Calculated properties

FeZn2Al6 in P-62m by DFT-PBEsol -> mean atomic volume 14.7 A^3/atom